| crystal | case | theory | remark | result |
|---|---|---|---|---|
| m-hafnium dioxide | F–F complex (Fᵢ–F_O), charge +1, spin 1/2, on the O site with 3 Hf at a mean 2.08 Å, about C1 symmetry, nucleus: F with 3 Hf at 2.15 to 2.43 Å and 1 F at 2.29 Å, part of the defect, 3.69 Å from the atom with the most spin | HSE06 | a lower, rearranged state exists; in a test radical the isotropic part was over 25% off the all-electron value | Fermi contact hyperfine constant for ¹⁹F -1.11 MHz; ¹⁹F dipolar hyperfine coupling T (A∥ = A_iso + 2T) 1.61 MHz |
| 4H-silicon carbide | F–F complex (Fᵢ–F_C), 4H polytype, charge +1, spin 1/2, on the quasi-cubic site of C, about C1 symmetry, nucleus: F with 2 Si at 1.76 to 1.82 Å, part of the defect, 1.82 Å from the atom with the most spin | DD-PBE0 on HSE06 geometries | probably depends on the cell's size | Fermi contact hyperfine constant for ¹⁹F 773 MHz; ¹⁹F dipolar hyperfine coupling T (A∥ = A_iso + 2T) 6.91 MHz; ∫(ρ↑ − ρ↓) dV over the atom's Voronoi cell 0.031 electrons |
| low quartz (silicon dioxide) | H–F complex (Hᵢ–Fᵢ), charge +1, spin 1/2, about C1 symmetry, nucleus: F with 1 Si at 1.63 Å, part of the defect, 2.08 Å from the atom with the most spin | HSE06 | HSE06, which gave the structure, may spread the hole too far; in a test radical the isotropic part was over 25% off the all-electron value | Fermi contact hyperfine constant for ¹⁹F 209 MHz; ¹⁹F dipolar hyperfine coupling T (A∥ = A_iso + 2T) 279 MHz |